compound; space group; functional; occupation n_2p per O atom; occupied O 2p band centre relative to the VBM [eV]
monoclinic PtLa4O7; C2/m, no. 12; r2SCAN; 4.8; -2.72